{"formula": "trigonal HfW2Si2C5", "sg": "P3m1", "xc": "PET-MAD-S 1.6 (machine-learned potential)", "bulk modulus [GPa]": 205}